First-principles data

Q: What does r2SCAN+rVV10 give for the reaction La-O-H* + TiCl4 → La-O-TiCl3* + HCl (next cycle's ligand exchange; following O-H* + LaCp3 → O-La(C5H5)2* + CpH and then O-La(C5H5)2* + H2O → O-La(C5H5)(OH)* + CpH and then O-La(C5H5)(OH)* + H2O → O-La(OH)2* + CpH; the grafted La is bonded to two O and two OH of the surface) on α-cristobalite SiO2(101) at a hydroxyl coverage of 4.9 nm⁻² (one OH per silanol Si) (computational cell spanning 1.63 nm^2) (remark: not checked against measurements; the starting surface has a lower form)?
A: The adsorption energy E_ads of the reactant (negative = exothermic) is -1.92 eV, the reaction energy from separated reactants to separated products is -1.02 eV, the reaction energy from separated reactants to separated products at the most favorable site found is -1.14 eV, the pre-desorption reaction energy E_rxn (vs. separated reactants) is -1.36 eV and the gaseous product desorption energy is 0.33 eV.